Calculated properties

[MACE-MPA-0 (machine-learned potential)] Ga₃ZrHf₂ in Cmmm, +2.25% equibiaxial strain in (001): frequency of the lowest Γ-point optical mode (negative values denote imaginary frequencies) = 70.90 1/cm
[SevenNet-l3i5 (machine-learned potential)] AlGa₃Zn₂O₈ in R3̄m: frequency of the lowest Γ-point optical mode (negative values denote imaginary frequencies) = 115.5 1/cm
[MACE-MPA-0 (machine-learned potential)] Au₂Ni₄MnMgN₂ in I4/mmm, -2% equibiaxial strain in (100) (remark: not the ground state): frequency of the lowest Γ-point optical mode (negative values denote imaginary frequencies) = 57.04 1/cm
[r²SCAN+D3(BJ)] Zr₃S₂Se₄ in P3̄m1: frequency of the lowest Γ-point optical mode (negative values denote imaginary frequencies) = 21.32 1/cm